4H-carborundum (space group P63mc, no. 186), chlorine-on-carbon substitution next to an arsenic-on-silicon substitution (ClC–AsSi), on the hexagonal site of C and the hexagonal site of Si, net spin 0 μB at charge 0 and 1 μB at charge -1 / HSE06 (remark: depends on the cell's size; such energies were too low in their lab check) / E_opt (vertical), electron photoionization to the conduction band from charge -1: 0.66 eV / vertical emission energy for radiative hole capture at charge state -1: 2.49 eV
bixbyite indium sesquioxide, manganese-on-indium substitution (MnIn), on the In site with 6 O neighbours at a mean 2.18 Å, net spin 3 μB at charge +1 and 4 μB at charge 0, in a metastable form at charge 0 / r²SCAN (remark: one charge would lose its carrier to a band; such energies were too low in their lab check) / E_opt (vertical), electron photoionization to the conduction band from charge 0: 0.98 eV
CuAu-I ordered InGaAs2, ruthenium-on-gallium substitution (RuGa), net spin 0 μB at charge +1 and 1 μB at charge 0 / DD-r2SCAN (remark: such values missed their lab check) / E_opt (vertical), electron photoionization to the conduction band from charge 0: 0.34 eV / vertical emission energy for radiative hole capture at charge state 0: 0.31 eV
InGaZnO4 (indium gallium zinc oxide) (space group P2/m, no. 10), native oxygen interstitial next to an aluminum-on-gallium substitution (O_i–Al_Ga), with its cations ordered, net spin 1 μB at charge -1 and 0 μB at charge -2, in a metastable form at charge -2 / HISS (remark: one charge is never the lowest (negative U); the pair isn't bound at some charges; such values missed their lab check) / E_opt (vertical), electron photoionization to the conduction band from charge -2: 2.71 eV / vertical emission energy for radiative hole capture at charge state -2: 1.34 eV